Task: estimate the r²SCAN result for vanadium diantimonide (I4/mcm).
Answer: formation energy per atom -0.1 eV atom⁻¹

Q: What does r²SCAN+rVV10 give for Y7N6F2 (R-3m)?
A: The net magnetic moment μ is 0.0 Bohr magnetons per atom.

Task: estimate the r²SCAN result for a He interstitial defect in potassium metatitanate (Cmce).
Answer: net spin moment change of the simulation cell after inserting one helium atom 0.00 Bohr magnetons

Task: estimate the r²SCAN+rVV10 result for CsTh2As3 (P63/mmc).
Answer: volumetric mass density 6.98 g/cm^3, energy above the convex hull of competing phases 3 meV per atom and E_coh 5.10 eV atom⁻¹

Q: What does r²SCAN give for Nb7HfAg8O24 (R3) (remark: the magnetic order is undecided)?
A: The net magnetic moment μ is 0.0 Bohr magnetons per atom.

Q: What does r²SCAN give for PtRe2N (P-6m2)?
A: The formation energy per atom is 0.1 eV atom⁻¹.

Task: estimate the r²SCAN result for the (111) surface of Ta4Co2C (Fd-3m).
Answer: surface formation energy 2.9 J/m²

Task: estimate the r²SCAN+U+rVV10 result for Fe2Li2O3 (C2).
Answer: volumetric mass density 4.48 g/cm^3 and energy above the convex hull of competing phases 91 meV per atom

Task: estimate the r²SCAN result for Sn2Cr15Zn47N64 (Cm).
Answer: net magnetic moment μ 0.0 Bohr magnetons per atom

Q: What does HSE06 give for SnCrF7 (C2221)?
A: The calculated direct gap E_g^dir is 5.50 eV.

Q: What does r²SCAN+D4 give for ScBr2 (P-3m1)?
A: The formation energy per atom is -1.7 eV atom⁻¹.

Q: What does r²SCAN give for Ni3Th3Sb4 (I-43d)?
A: The bulk modulus is 112 GPa.

Task: estimate the HSE06+D3 result for InNHF (P-3m1).
Answer: V/N 12 Å^3/atom

Q: What does r²SCAN give for AcTh2P3 (Immm)?
A: The surface energy of the most stable facet and termination is 0.79 J/m² and the work function of the most stable termination of the lowest-energy surface is 2.74 eV.

Task: estimate the r²SCAN result for Mg6Zr2C (P-3m1).
Answer: volumetric mass density 2.97 g/cm^3, energy above the convex hull of competing phases 22 meV per atom, E_coh 3.48 eV atom⁻¹ and density of states at the Fermi level 0.44 per eV per atom

Q: What does RPBE give for a (001)-oriented surface of Au4AgPt (Cmcm) (slab: large)?
A: The OH adsorption energy (RPBE) is 1.20 eV, the OOH adsorption energy (RPBE) is 4.50 eV and the ΔE_OH* − ΔE_OOH* calculated with RPBE is -3.3 eV.

Q: What does r²SCAN give for ZnNb4C3 (P63/mmc)?
A: The V/N is 13 Å^3/atom.

Q: What does r²SCAN give for Ir3PtZnGa3 (P4mm)?
A: The shear modulus is 62 GPa and the Young's modulus is 172 GPa.

Task: estimate the r²SCAN result for the (001) surface of FeCoSi (Pnma).
Answer: electron work function 4.8 eV

Task: estimate the r²SCAN result for NaMoO3F (P21/m).
Answer: formation energy per atom -2.4 eV atom⁻¹

Q: What does r²SCAN give for TcAgO3 (F-43m)?
A: The V/N is 13 Å^3/atom.

Q: What does HSE06 give for lithium pertechnetate (Cmcm)?
A: The calculated direct gap E_g^dir is 4.47 eV.

Q: What does the study of a defect (r²SCAN, against HSE06's band edges) give for Mg-site Na in Al2Mg15LiTe18 (P-1)?
A: The dopant E_form (mid-gap Fermi level) is 0.19 eV.

Task: estimate the r²SCAN result for half-Heusler PtScSb.
Answer: bulk modulus 124 GPa

Task: estimate the r²SCAN result for the (100) surface of Ti2MnAl (Pmma) (no spin).
Answer: surface formation energy 2.2 J/m²

Q: What does HSE06 give for ordered Rb0.5K0.5CuSe (P-3m1)?
A: The formation energy per atom is -0.8 eV atom⁻¹.

Task: estimate the r²SCAN result for PtTi2O6 (P-31m).
Answer: bulk modulus 242 GPa

Task: estimate the r²SCAN result for a (11-2)-oriented surface of BiLi7S2 (C2/m).
Answer: surface formation energy 0.3 J/m²

Q: What does r²SCAN give for Zr4InN5 (I4/m)?
A: The net magnetic moment μ is 0.0 Bohr magnetons per atom.

Q: What does r²SCAN+rVV10 give for Th3Na2Ge3 (P63/mcm)?
A: The net magnetic moment μ is 0.0 Bohr magnetons per atom.

Task: estimate the r²SCAN result for Ti26Pd27Sn25 (R3).
Answer: calculated energy band gap 0.1 eV

Task: estimate the r²SCAN result for a (103)-oriented surface of TiThN2 (Pnma).
Answer: electron work function 3.1 eV